{"formula": "ZrTi2S6", "sg": "P-3m1", "case": "on the lattice of ZrSn2S6", "xc": "rev-vdW-DF2", "mean nearest-neighbor separation [Å]": 2.521, "average distance from the Ti site to its 6 nearest neighbors [Å]": 2.493}
{"formula": "VWCrN3", "sg": "P3m1", "case": "on the lattice of TaWCrN3", "xc": "r²SCAN", "mean nearest-neighbor separation [Å]": 2.117, "average distance from the V site to its 6 nearest neighbors [Å]": 2.134}
{"formula": "lead(II) oxide", "case": "2D sheet, uniaxial strain of -1.5% in the sheet plane, transverse to the shortest primitive vector", "xc": "GGA-PBE", "mean nearest-neighbor separation [Å]": 2.343, "vertical height h between the lowest and highest atoms [Å]": 2.394, "distance from lead to the closest atom in its first coordination shell [Å]": 2.343, "maximum first-shell bond length around lead [Å]": 2.362, "in-plane transverse strain [%]": 1.539}
{"formula": "GaAlO3", "sg": "P21", "case": "+1.5% uniaxial strain along [100], other dimensions held", "xc": "GGA-PBEsol", "mean nearest-neighbor separation [Å]": 1.749, "distance from oxygen to the closest atom in its first coordination shell [Å]": 1.700, "maximum first-shell bond length around oxygen [Å]": 1.903}
{"formula": "HfTi3Si8", "sg": "C222", "case": "-3.6% biaxial strain in the (001) plane, other dimensions held", "xc": "GGA-PBE", "mean nearest-neighbor separation [Å]": 2.484, "distance from silicon to the closest atom in its first coordination shell [Å]": 2.474, "maximum first-shell bond length around silicon [Å]": 3.272}
{"formula": "tetragonal NaLuO2", "sg": "I4_1/amd", "case": "+2.25% (001) biaxial strain, out-of-plane dimension fixed", "xc": "GGA-PBE", "mean nearest-neighbor separation [Å]": 2.249, "distance from lutetium to the closest atom in its first coordination shell [Å]": 2.220, "maximum first-shell bond length around lutetium [Å]": 2.335}
{"formula": "monoclinic TiNbAl6", "sg": "C2/m", "case": "+2% (100) biaxial strain, out-of-plane dimension fixed", "xc": "LDA", "mean nearest-neighbor separation [Å]": 2.728, "distance from titanium to the closest atom in its first coordination shell [Å]": 2.720, "maximum first-shell bond length around titanium [Å]": 2.889}
{"formula": "tetragonal HgGe4S5", "sg": "I4/mmm", "case": "same cell size and shape as PbGe4S5", "xc": "GGA-PBEsol", "mean nearest-neighbor separation [Å]": 2.564, "average distance from the Hg site to its 6 nearest neighbors [Å]": 2.801}
{"formula": "Ga3AlN4", "sg": "P-43m", "case": "+3% biaxial strain in the (110) plane, other dimensions held", "xc": "LDA", "mean nearest-neighbor separation [Å]": 1.935, "distance from gallium to the closest atom in its first coordination shell [Å]": 1.960, "maximum first-shell bond length around gallium [Å]": 1.982}
{"formula": "TaRuCN", "sg": "P4/mmm", "case": "on the lattice of TaNbCN", "xc": "r²SCAN", "mean nearest-neighbor separation [Å]": 2.218, "average distance from the Ru site to its 6 nearest neighbors [Å]": 2.220}
{"formula": "orthorhombic ordered W0.5Mo0.5", "sg": "Cmme", "case": "+1.5% (001) biaxial strain, out-of-plane dimension fixed", "xc": "GGA-PBEsol", "mean nearest-neighbor separation [Å]": 2.729, "distance from tungsten to the closest atom in its first coordination shell [Å]": 2.733, "maximum first-shell bond length around tungsten [Å]": 2.760}
{"formula": "monoclinic MnFe7", "sg": "P2/m", "case": "+3% (001) biaxial strain, out-of-plane dimension fixed", "xc": "GGA-PBE", "mean nearest-neighbor separation [Å]": 2.457, "distance from iron to the closest atom in its first coordination shell [Å]": 2.440, "maximum first-shell bond length around iron [Å]": 2.527}
{"formula": "tetragonal Fe2RuPd", "sg": "P4/mmm", "case": "same cell size and shape as Fe2CoPd", "xc": "GGA-PBE", "mean nearest-neighbor separation [Å]": 2.553, "average distance from the Ru site to its 12 nearest neighbors [Å]": 2.605}
{"formula": "hexagonal InAl3C3", "sg": "P-6m2", "case": "+1% strain along the [0001] axis, no transverse cell relaxation", "xc": "LDA", "mean nearest-neighbor separation [Å]": 2.006, "distance from carbon to the closest atom in its first coordination shell [Å]": 1.950, "maximum first-shell bond length around carbon [Å]": 2.137}
{"formula": "Ga2PAs", "sg": "P3m1", "case": "+4.5% biaxial strain in the (0001) plane, other dimensions held", "xc": "r²SCAN", "mean nearest-neighbor separation [Å]": 2.434, "distance from gallium to the closest atom in its first coordination shell [Å]": 2.386, "maximum first-shell bond length around gallium [Å]": 2.507}
{"formula": "orthorhombic ordered In0.5Ga0.25Al0.25Sb", "sg": "Pmm2", "case": "+2% (001) biaxial strain, out-of-plane dimension fixed", "xc": "GGA-PBEsol", "mean nearest-neighbor separation [Å]": 2.744, "distance from indium to the closest atom in its first coordination shell [Å]": 2.835, "maximum first-shell bond length around indium [Å]": 2.838}
{"formula": "Mn2PSbS6", "case": "2D sheet", "xc": "GGA-PBE", "mean nearest-neighbor separation [Å]": 2.225, "vertical height h between the lowest and highest atoms [Å]": 3.385, "lattice parameter a [Å]": 6.022, "average distance from the Sb site to its 4 nearest neighbors [Å]": 2.612}
{"formula": "PtMo3Te8", "sg": "Pmm2", "case": "+1.5% biaxial strain in the (010) plane, other dimensions held", "xc": "rVV10", "mean nearest-neighbor separation [Å]": 2.776, "distance from molybdenum to the closest atom in its first coordination shell [Å]": 2.761, "maximum first-shell bond length around molybdenum [Å]": 3.190}
{"formula": "orthorhombic ordered TaW0.5Mo0.5Al6", "sg": "Pmmm", "case": "+3% shear, axes [001] and [010]", "xc": "GGA-PBEsol", "mean nearest-neighbor separation [Å]": 2.693, "distance from tungsten to the closest atom in its first coordination shell [Å]": 2.694, "maximum first-shell bond length around tungsten [Å]": 2.857}
{"formula": "Ga4AlP5", "sg": "R3m", "case": "+4.5% shear strain between [11-20] and [1-100]", "xc": "r²SCAN", "mean nearest-neighbor separation [Å]": 2.343, "distance from aluminum to the closest atom in its first coordination shell [Å]": 2.345, "maximum first-shell bond length around aluminum [Å]": 2.379}
{"formula": "trigonal CdGe2I6", "sg": "P-3m1", "case": "+1.5% shear, axes [11-20] and [1-100]", "xc": "rev-vdW-DF2", "mean nearest-neighbor separation [Å]": 3.010, "distance from cadmium to the closest atom in its first coordination shell [Å]": 2.998, "maximum first-shell bond length around cadmium [Å]": 3.018}
{"formula": "tetragonal Ti3Cu2Al2", "sg": "I4mm", "case": "-4.5% (001) biaxial strain, out-of-plane dimension fixed", "xc": "r²SCAN", "mean nearest-neighbor separation [Å]": 2.556, "distance from titanium to the closest atom in its first coordination shell [Å]": 2.640, "maximum first-shell bond length around titanium [Å]": 2.809}
{"formula": "orthorhombic HfNbTi2O8", "sg": "Pmmm", "case": "+2% (001) biaxial strain, out-of-plane dimension fixed", "xc": "r²SCAN", "mean nearest-neighbor separation [Å]": 2.018, "distance from oxygen to the closest atom in its first coordination shell [Å]": 1.981, "maximum first-shell bond length around oxygen [Å]": 2.121}
{"formula": "VFeCl6", "case": "sheet", "xc": "GGA-PBEsol", "mean nearest-neighbor separation [Å]": 2.329, "vertical height h between the lowest and highest atoms [Å]": 2.696, "average distance from the Cl site to its 2 nearest neighbors [Å]": 2.351}